Simulation summary

* MnFeCo6Ga4 [I4/mmm]: DFT (PBEsol) energy of mixing from FeCo3Ga2 and MnCo3Ga2 in the P4/mmm structure -2.235 meV/atom